DFT results

| Crystal | Symmetry | Theory | Remark | Result |
|---|---|---|---|---|
| CsAsTeO6 | P312 | DD-RSH-CAM with spin-orbit coupling | - | calculated excess of the least direct gap over the band gap by DD-RSH-CAM 0.30 eV |
| Ir2HfSi | Cmcm | r2SCAN | - | width of the hyperbolic range of photon energy 0.00 eV; chroma C* 5; lightness L* 75; redness a* -5; yellowness b* 1; least plasma energy over polarisations 2.43 eV |
| In2ZnSe2S2 | P-42m | r2SCAN | - | electronic permittivity by r2SCAN 6.23 |
| Sr3La(CN2)2F5 | Cm | the Bethe-Salpeter equation for an X-ray absorption spectrum (on r2SCAN's bands) | - | cross-section at the first peak of the C K edge by the Bethe-Salpeter equation 12.2 Mb |
| SnZnTb | P63/mmc | r2SCAN | - | shear modulus 50 GPa; Young's modulus 122 GPa |
| Rh5ZrY4 | P4/mmm | r2SCAN, from the optical spectrum | - | plasma energy of the free electrons 4.10 eV |
| Al14Ca11O32(10-1) slab | C2 | r2SCAN | perhaps lowered by a distortion | surface energy 1.71 J/m² |
| hexagonal Bi2Ge2Te5 | P-3m1 | rev-vdW-DF2 | - | volume 31.2 Å³ per atom |